At the r2SCAN on HSE06 geometries level, Al on Si's site next to Te on Si's site in diamond cubic Si (Fd-3m) (charge 0, spin 1/2, about C3v symmetry, nucleus: Si with 4 Si at 2.35 to 2.36 Å, 5.77 Å from the atom with the most spin, mean of 3 alike) (remark: the cell is far too small for this state) shows a Voronoi spin population of the atom of 0.004 electrons.

According to PBEsol on HSE06 geometries, Sc on Hf's site next to Ta on Hf's site in monoclinic HfO2 (P21/c) (charge -1, spin 1/2, about C1 symmetry, nucleus: Sc with 7 O at 2.06 to 2.34 Å, part of the defect, 3.25 Å from the atom with the most spin) has a Voronoi spin population of the atom of 0.006 electrons.

At the r2SCAN on HSE06 geometries level, a carbon-on-silicon antisite next to a carbon-on-silicon antisite (C_Si–C_Si) in zinc-blende SiC (3C polytype, charge +1, spin 1/2, about Cs symmetry, nucleus: C with 1 C at 1.67 Å and 3 Si at 1.92 to 1.93 Å, 2.53 Å from the atom with the most spin) shows a Voronoi spin population of the atom of 0.055 electrons.